DFT results

Rb2Si3O7 (R-3m) was studied in r²SCAN, where its calculated density equals 4.18 g/cm³, its energy relative to competing phases equals 95 meV/atom and its cohesive energy E_c equals 5.66 eV/atom.
Within r²SCAN, Ba2PbZrO6 (P4/nbm) is found to have a calculated density of 7.28 g/cm³, an energy relative to competing phases of 7 meV/atom and a cohesive energy E_c of 5.72 eV/atom.
AcAsTe3S (P4/nmm) was studied in r²SCAN+rVV10, where its calculated density equals 6.86 g/cm³, its cohesive energy E_c equals 3.89 eV/atom and its density of states at the Fermi level equals 0.204 per eV per atom.
Within r²SCAN, YCu2Al (Fm-3m) is found to have a calculated density of 6.09 g/cm³, an energy relative to competing phases of 53 meV/atom, a cohesive energy E_c of 4.23 eV/atom and a density of states at the Fermi level of 0.34 per eV per atom.
Within r²SCAN+rVV10, Li2Si7O15 (Aem2) is found to have a calculated density of 2.35 g/cm³, an energy relative to competing phases of 24 meV/atom and a cohesive energy E_c of 6.28 eV/atom.
RuRhSb2 (Pmc2_1) was studied in r²SCAN, where its calculated density equals 10.02 g/cm³, its energy relative to competing phases equals 10 meV/atom, its cohesive energy E_c equals 4.57 eV/atom and its density of states at the Fermi level equals 0.21 per eV per atom.
Ni2P (Fm-3m) was studied in r²SCAN, where its calculated density equals 7.00 g/cm³, its energy relative to competing phases equals -33 meV/atom, its cohesive energy E_c equals 4.75 eV/atom and its density of states at the Fermi level equals 0.76 per eV per atom. Measurements on Ni2P (P-62m) find a density of 7.33 g/cm³ (300 K).
Within r²SCAN+rVV10, ThNI (P4/nmm) is found to have a calculated density of 7.92 g/cm³, an energy relative to competing phases of -370 meV/atom and a cohesive energy E_c of 6.29 eV/atom.
Within PBEsol, rammelsbergite (NiAs2) (Pnnm) is found to have a calculated density of 7.24 g/cm³ and a density of states at the Fermi level of 0.43 per eV per atom. Experimentally, it has a density of 7.1 g/cm³ (rammelsbergite, specific gravity of natural mineral, ±0.1).
Within r²SCAN+rVV10, TlInS2-III is found to have a calculated density of 6.71 g/cm³, an energy relative to competing phases of -30 meV/atom and a cohesive energy E_c of 3.50 eV/atom.
Within r²SCAN+U, LaFeF6 (P3) is found to have a calculated density of 4.62 g/cm³ and an energy relative to competing phases of 89 meV/atom.
Within r²SCAN+D4, hexagonal Ge2Sb2TeSe4 (P-3m1) is found to have a calculated density of 5.93 g/cm³ and an energy relative to competing phases of 54 meV/atom.